r2SCAN predicts that tetragonal Pd4Pt4Fe (I4/mmm) has a lattice constant a of 8.289 Å, a lattice constant c of 3.893 Å, a density of 15.67 g/cm³, a mean distance to the nearest neighbour of 2.716 Å and a shortest distance between two atoms of 2.699 Å.

HSE06 predicts that the (010) surface of TaRhP (Pnma) (5.6 Å film) has a density of states within about 0.2 eV of the Fermi level of 0.515 states/eV per atom.